First-principles data

Calculations on Zr3SSe5 (space group P3m1) (+2% biaxial strain in the (0001) plane, other dimensions held) with rVV10 yield an E$_{strained}$ − E$_{unstrained}$ of 8.312 meV/atom and a ⟨σ$_{∥}$⟩ (tension positive) of 2.498 GPa.

With DFT (PBEsol), we obtain for InAl7N5AsP2 (space group Pm) (+1% uniaxial strain along [010]) an E$_{strained}$ − E$_{unstrained}$ of 0.529 meV/atom and a uniaxial stress (tension positive) of 1.354 GPa.